r²SCAN run on Zr6HfSc2N9 (space group P-31m) finished: modulus of elasticity in shear = 165 GPa, E-modulus = 407 GPa
r²SCAN run on In2C3N6 (space group Pnnm) finished: total magnetic moment per atom = 0.00 μB/atom
r²SCAN run on La6Sr2O9 (space group R-3m) (remark: the magnetic order is undecided) finished: largest site-resolved magnetic moment = 0.09 μB, spontaneous magnetization = 0.05 T, absolute DOS spin polarization at EF = 41 %
r²SCAN run on Pb26CsHSe26 (space group Fm-3m), (100)-oriented surface finished: surface formation energy = 0.19 J/m²
GGA-PBEsol run on Y4RbGe5 (space group Cmcm), (010)-oriented surface finished: surface formation energy = 0.07 J/m²
r²SCAN run on Hf2ScHgN2 (space group P63/mmc) finished: total magnetic moment per atom = 0.00 μB/atom
HSE06 run on Al7O9N (space group C2/m) finished: calculated band gap = 6.26 eV
r²SCAN run on FeMo2B2 (space group P4/mbm), (100)-oriented surface finished: surface formation energy = 3.30 J/m²